* substrate-free ZrO₂ film 6 cation layers thick, cut parallel to the (001) plane of the monoclinic P21/c crystal, 2×1 cell, bare faces, 1 tantalum in place of zirconium and 1 nitrogen in place of oxygen per 54 Å² cell, dopants in the second cation layer: r2SCAN+rVV10 (remark: not checked against measurements) shortest Ta–N distance 1.91 Å, average change in host bond vectors far from the dopant sites 0.02 Å